Calculated properties

orthorhombic Na₃TbHg₂Pb₂ [Fmmm, no. 69] by DFT-r2SCAN => volume 26 Å³/atom